Computed values

- the gas-phase reaction Si(OCH3)3(CH2CH2CH3) + Si(OH)(CH3)(OSiH3)2 → Si(CH3)(OSiH3)2(OSi(OCH3)2(CH2CH2CH3)) + CH3OH, second reactant: a molecular model of a silanol beside a methyl; surface modeled: a low-k organosilicate: ωB97M-V//ωB97X-D3(BJ) Eckart transmission coefficient for the highest-energy transition state at 100 °C 1.7, Eckart transmission coefficient for the highest-energy transition state at 200 °C 1.4, Eckart transmission coefficient for the highest-energy transition state at 300 °C 1.2, Eckart transmission coefficient for the highest-energy transition state at 400 °C 1.2
- hydroxylated alpha-Al2O3 (0001) carrying 15.3 × 10¹⁴ bridging OH/cm², band of the bend of OH bonded to two Al (2 modes per cell) at the reacting site after the step O-H* + SiH2Cl2 → O-SiH2Cl* + HCl, simulation cell of 1.4 nm²: GGA-PBEsol (remark: not checked against measurements; the product may have lower forms; less sure, as it couples to atoms that were held; rough, from few k-points) total in-plane IR intensity per cell (both components added) 390 km/mol